First-principles data

## Ga-Zn-O in the amorphous phase (Ga:Zn at. ratio 2:1), H atom (neighbours Ga at 1.86 Å (which has 4 O); nearest O at 2.43 and 2.44 Å; H at 0.922 Å) at an O vacancy holding two H (charge +1; as H2; the missing O was bonded to 2 Ga and 2 Zn; nearest metals Ga at 2.2 Å, Ga at 2.3 Å, Zn at 2.3 Å, Zn at 2.4 Å and Zn at 3.4 Å)
HSE06 on r2SCAN geometries results
remark: a learned potential made the glass; this form is never the stable one in HSE06
s-like net spin within the atom's PAW radius: 0.063 electrons

## InGaZnO4 (space group P2/m), Mn on Ga's site, Ga and Zn ordered in rows, charge -1, spin 5/2, about Cs symmetry, nucleus: In with 6 O at 2.17 to 2.23 Å, 3.66 Å from the atom with the most spin
r2SCAN on HSE06 geometries results
remark: the isotropic part lacks core polarization
isotropic part of the ¹¹⁵In hyperfine interaction: 12.5 MHz
anisotropic ¹¹⁵In hyperfine interaction constant b (A∥ = a + 2b): 0.43 MHz

## SH/H-terminated Ge(100)-(2×1) (one of each per dimer, all SH on the same side of the dimer row), band of the torsion of SH bonded to Ge (one mode per cell) at the reacting site after the step S-H* + SiMe3(NMe2) → S-SiMe3* + HNMe2, cell covering 1.3 square nanometres
DFT-PBEsol results
remark: not checked against measurements; the product may have lower forms
IR band intensity per simulation cell (electric field along the surface normal): 1.3 km/mol

## the aqueous cleavage of the Si-O bond of SiF3-OSi(OH)3 (a cluster model of SiO2) by acid hydrolysis with H3O⁺, 1 further explicit water, etchant at 1 mol/L, associative path
LC-ωPBE-D3(BJ)/SMD//B3LYP-D4 results
remark: this method missed its lab check; with so few waters the separated reactants lie too high, so the etchant seems too reactive
ΔG$_{RC}$ relative to isolated reactants (T = 25 °C): 31.2 kJ mol⁻¹
ΔG of TS1 for Si-O bond formation at 25 °C with respect to the separate reactants: 62.4 kJ mol⁻¹
G$_{rel}$ of the 1st intermediate (adduct, T = 25 °C, referenced to separated reactants): 58.6 kJ mol⁻¹
ΔG‡ of TS2 (2 H transfers) measured from the separated reactants at 25 °C: 103.6 kJ mol⁻¹
ΔG of the second intermediate vs. separated reactants (adduct, 25 °C): 78.1 kJ mol⁻¹
Gibbs free energy of TS3 (Si-O bond cleavage) relative to the separated reactants at 25 °C: 79.5 kJ mol⁻¹

## NiSi (space group No. 62), isolated 1.11 nm thick (001) slab, 16 atomic layers, Si termination top and bottom, bulk-truncated d$_{12}$(Si–Ni) = 0.59 Å, ordered N adatoms (5.9 nm⁻²) on the top face only, 300 K, I ∥ [100]
PBEsol on rescaled r2SCAN geometries results
remark: not checked against measurements
ballistic conductance per unit width at E − E$_{F}$ = -0.2 eV: 5.68 G₀/nm
ballistic conductance per unit width at E − E$_{F}$ = -0.1 eV: 5.99 G₀/nm
ballistic conductance per unit width at E − E$_{F}$ = +0.1 eV: 6.48 G₀/nm
ballistic conductance per unit width at E − E$_{F}$ = +0.2 eV: 7.13 G₀/nm

## vapor-phase conversion of Si(CH$_{3}$)$_{3}$(N(CH$_{3}$)$_{2}$) to SiCl(CH$_{3}$)$_{2}$(N(CH$_{3}$)$_{2}$) through ligand exchange with SiCl(CH$_{3}$)$_{3}$ (coproduct Si(CH$_{3}$)$_{4}$)
transition-state theory with Eckart tunneling on ωB97M-V//ωB97X-D3(BJ) results
remark: not checked against measurements
log₁₀[k$_{∞}$(100 °C)/(cm³ molec⁻¹ s⁻¹)]: -46.0
log₁₀[k$_{∞}$(200 °C)/(cm³ molec⁻¹ s⁻¹)]: -39.6
log₁₀[k$_{∞}$(300 °C)/(cm³ molec⁻¹ s⁻¹)]: -35.4
log₁₀[k$_{∞}$(400 °C)/(cm³ molec⁻¹ s⁻¹)]: -32.5

## gaseous Zr(OMe)4(PH3), name: tetramethoxo(phosphine)zirconium
binary-encounter-Bethe (BEB) theory on Hartree-Fock orbitals with an ωB97M-V threshold results
remark: not checked against measurements
electron-impact total ionization cross section (TICS) at 70 eV: 25.4 Å²
electron-impact total ionization cross section (TICS) at 100 eV: 25.3 Å²
electron-impact total ionization cross section (TICS) at 200 eV: 20.7 Å²
electron-impact total ionization cross section (TICS) at 500 eV: 12.4 Å²
electron-impact total ionization cross section (TICS) at 1000 eV: 7.60 Å²

## Si, S–In defect pair ($\mathrm{S_{Si}}$–$\mathrm{In_{Si}}$), μ$_{tot}$(q = +1) = 0 μB, μ$_{tot}$(q = 0) = 1 μB
HISS results
remark: such values missed their lab check
full width at half maximum of the emission band at 0 K for electron capture at charge +1: 0.06 eV
full width at half maximum of the emission band at 0 K for hole capture at charge 0: 0.08 eV

## SiHI$_{2}$* → SiHI* + I* on Si-terminated HfSi(210) (b < c < a)
r2SCAN+rVV10//rev-vdW-DF2 results
remark: the same calculation in rev-vdW-DF2 missed its lab check; an adsorbate has partly split
barrier height from the adsorbed reactant to the transition state: 0.09 eV

## clean Mo(211) surface after uptake of 8.3 Br atoms/nm², reaction Br(g) → Br(surface), simulation cell with a 0.97 nm² cross-section parallel to the surface
RPBE//r2SCAN+rVV10 results
remark: r2SCAN+rVV10 missed its lab check; r2SCAN+rVV10's magnetism here may be an artefact
mean reaction energy between zero coverage and this coverage: -3.23 eV

## monoclinic HfO$_{2}$, H–vacancy defect pair ($\mathrm{H_{i}}$–$\mathrm{Vac_{Hf}}$), M$_{tot}$ = 0 μ_B at q = -1, M$_{tot}$ = 1 μ_B at q = -2, metastable state at q = -2
DFT-r2SCAN results
remark: one charge is never the lowest (negative U); one vibration describes it poorly; such values missed their lab check
ħω_eff, charge state q = -1, along the -1/-2 configuration coordinate: 65 meV
ħω_eff, charge state q = -2, along the -1/-2 configuration coordinate: 33 meV

## the reaction Ir(CH2CHCHCH2)(Cp)* → Ir(CH2CHCHCH2)* + (Cp)* on Ir(100)
harmonic transition-state theory on optB88-vdW//rev-vdW-DF2 results
remark: the same calculation in rev-vdW-DF2 missed its lab check on barriers; no saddle was found on the path
log10 k$_{fwd}$ (s⁻¹) at 200 °C: 10.4
log10 k$_{fwd}$ (s⁻¹) at 300 °C: 10.9
log10 k$_{fwd}$ (s⁻¹) at 400 °C: 11.3
log10 of the reverse rate constant in s⁻¹ at 300 °C, per site at unit coverages: -26.3
log10 of the reaction probability per gas-surface collision at 300 °C: 0.0

## single Pb adatom on clean RuAl(110)
r2SCAN+rVV10 results
remark: this method missed its lab check on metal adatoms; the program warned about an electronic state; the slab's magnetism may be an artefact
adsorption energy relative to the free atom (negative = bound): -4.184 eV

## GaN, Ca–Al defect pair ($\mathrm{Ca_{Ga}}$–$\mathrm{Al_{Ga}}$), charge 0, spin 1/2, about C1 symmetry, nucleus: Al with 4 N at 1.84 to 1.91 Å, part of the defect, 5.34 Å from the atom with the most spin
PBEsol on HSE06 geometries results
remark: the isotropic part lacks core polarization
a$_{iso}$(²⁷Al): -1.46 MHz
²⁷Al anisotropic hyperfine constant b (A∥ = a + 2b): 0.12 MHz

## pristine Al(111), ordered monolayer of the carboxylic acid C13H10O2 (R-COOH → RCOO* + ½ H2, R = biphenyl-4-yl), grafting density 4.84 molecules/nm², 2 per simulation cell
r2SCAN+rVV10 on rev-vdW-DF2 geometries results
remark: this kind of calculation missed its lab check; such changes were mostly too negative; a thicker slab binds a little more weakly
ΔWF upon coating: -1.77 eV

## vapor-phase ligand metathesis of InCl$_{3}$ with SiH$_{2}$I$_{2}$ giving InCl$_{2}$I and SiH$_{2}$ClI
transition-state theory with Eckart tunneling on PW6B95-D3(BJ)//ωB97X-D3(BJ) results
remark: not checked against measurements
log₁₀[k$_{∞}$(100 °C)/(cm³ molec⁻¹ s⁻¹)]: -17.6
log₁₀[k$_{∞}$(200 °C)/(cm³ molec⁻¹ s⁻¹)]: -17.1
log₁₀[k$_{∞}$(300 °C)/(cm³ molec⁻¹ s⁻¹)]: -16.7
log₁₀[k$_{∞}$(400 °C)/(cm³ molec⁻¹ s⁻¹)]: -16.4